rhombohedral Li₂Co₃SbO₈ (R3̄m) | PBE+U | atomic volume 10 Å3/atom